First-principles data

crystal  space group  system  theory  remark  result
one Rh atom on free-standing graphene with a single C vacancy, at 2% biaxial tension  -  -  r2SCAN+rVV10  this method missed its lab check  −ΔE_ads at the most stable site, relative to the free atom 8.59 eV; ΔETS for atom permeation, referenced to the gas-phase atom -5.73 eV; most favourable site energy per Rh atom relative to bulk Rh -2.80 eV; energy change on moving one Rh atom from the bulk to the transition state for crossing the sheet 0.06 eV; energy at the global minimum site vs. adatom on the pristine sheet -6.98 eV; energy relative to an adatom on the pristine sheet at the transition state for passing through -4.13 eV
indium gallium zinc oxide  P2/m, no. 10  pair made of an indium vacancy defect and an interstitial hydrogen atom, Ga and Zn ordered in rows, charge -2, Cs symmetry, atom: the defect's H, with 1 O as neighbours  DFT-r2SCAN  -  single-atom spring constant k_max along the stiffest direction with all other atoms clamped 45.0 eV/Å²; self-force constant along the middle principal axis with the rest of the lattice frozen 2.40 eV/Å²; smallest eigenvalue of the on-site force-constant matrix with all other atoms held fixed 2.34 eV/Å²; harmonic ZPE(H) − ZPE(D) 90 meV
Ru(0001), with a quarter layer of O in hcp hollows (2×2)  -  Cl atom (bonded to Si; one of 3 alike) of intact adsorbed SiCl4, coverage 0.99 per nm²  r2SCAN ΔSCF on r2SCAN+rVV10 geometries  its lab check passed, but had no case like this; at best metastable, as a reacted form is lower  Fermi-referenced Cl 2p3/2 XPS binding energy calibrated to a single measured peak 200.45 eV
H-Ge(100) surface (2×1, 1 H on each dimer atom)  -  etch step (*Ge)2(*GeH)GeH + H2O(g) + NH3(g) → (*Ge)2(*GeH)Ge(OH) + H2(g) + NH3(g) (H2O replacing H, with NH3 as the proton's relay), periodic slab with a lateral area of 1.28 nm²  r2SCAN+rVV10  its k-points omit Γ, so the gap may be too wide  E_HOMO − E_vac of the slab before reaction -4.92 eV; vacuum-referenced lowest unoccupied eigenvalue of the slab prior to the step -3.54 eV; E_HOMO − E_vac of the slab (after the step, any gaseous product desorbed) -4.95 eV
slab model of the tetragonal ZrO2 (100) surface (P42/nmc, free-standing, 8 cation layers)  -  indexed with a = 3.6 Å, b = 3.6 Å, c = 5.2 Å, 1 × (O → 2 F) per 37 Å² surface cell on each side  one-shot HSE06 on r2SCAN+rVV10 orbitals and geometries  not checked against measurements; it may have no barrier to the lower form; rough, as the bare film leaves this phase; only metastable  oxygen-to-fluorine substitution energy of the bare film per O replaced by 2 F (reactant HF, byproduct H2O, negative if favorable) -2.159 eV
polar orthorhombic (Pca21) ZrO2 with Sc on 12.5% of the cation sites and F on 6.25% of the anion sites  -  cell and ions relaxed to zero stress, single Zr28Sc4O60F4 SQS cell  DFT-PBEsol  not checked against measurements  one third of the trace of the optical dielectric tensor 5.30
silver at the Σ13 (510)[001] symmetric tilt boundary of face-centered cubic Cu  -  area per solute atom of 0.98 nm²  DFT-r2SCAN  only its sign was checked against measurements  effect of solute on work of separation, per solute atom, Rice-Wang (positive = cohesion-enhancing, negative = embrittling), without solute rearrangement to other surface sites 0.17 eV; solute-induced change in work of separation, without solute migration to a more stable surface site 0.03 J/m²
Cl adatom on clean Mo(110)  -  0.89 adsorbates per nm²  RPBE  -  minimum Cl-Mo distance between adsorbate Cl and surface Mo 2.52 Å
B1-phase GaN with Mg occupying 4.17% and Hf occupying 4.17% of cation sites  -  cell and ions relaxed to zero stress, single Ga44Mg2Hf2N48 SQS cell  DFT-PBEsol  the same calculation in r2SCAN+rVV10 missed its lab check  total energy difference with respect to the wurtzite phase 728.1 meV per formula unit
a-InZnO (In:Zn = 5:1)  -  metal with a share of the trapped electrons at an O vacancy (charge 0)  r2SCAN ΔSCF  not checked against measurements; a learned potential made the glass; most sites may ionize in a larger cell; some sites aren't minima in HSE06; some sites include a lasting rearrangement of the glass  average In 3d binding energy shift of the 4 In atoms coordinated by 5 O, with respect to the In average in the defect-free film -0.41 eV
polar orthorhombic (Pca21) ZrO2 with Sr on 3.12% of the cation sites and Mo on 3.12% of the cation sites  -  cell and ions relaxed to zero stress, single Zr30SrMoO64 SQS cell  DFT-PBEsol  -  mean static k value at fixed strain 28.5; static dielectric constant for E ∥ a (long axis), clamped cell 24.0; strain-clamped static dielectric constant εbb 31.0; static k value along the polar c axis at fixed strain 30.6
amorphous SiO2 with a surface OH density of 4.1 nm⁻²  -  band of the O-H stretch of hydrogen-bonded OH bonded to Si (the higher in wavenumber of 2 such; one mode per cell) at the reacting site before the step O-H* + SiH3(NiPr2) → O-SiH3* + HNiPr2, lateral cell size 1.5 nm²  r2SCAN+rVV10  one small patch, and a learned potential made the glass  d_avg of the bonds involved in the stretching mode 0.972 Å; Cartesian spring constant between the bonded atoms along the internuclear axis 44.3 eV/Å²; H···O hydrogen-bond length 1.89 Å